We ran ωB97M-V/SMD//B3LYP-D4 with no outer waters on aqueous [Cr(C2H7NO)(C2H8NO)(OH)(H2O)2]³⁺ (octahedral, quartet, ligand bound by 2 alcohol OH and 1 amine N, protonated at amine N and coordinated alcohol O ×2; ligand, in any protonation state: ethanolamine) and found that its Cr spin population is 2.94.